DFT (r2SCAN) run on Hf2Pd2Ni2ZnGa (P-4m2), 1 + 1 superlattice finished: theoretical band gap = 0.00 eV
hybrid DFT (HSE06) run on cesium palladium bismuth antimonide (Cs₂PdBiSb) (C2/m, no. 12), periodic 2/2 multilayer finished: theoretical band gap = 1.18 eV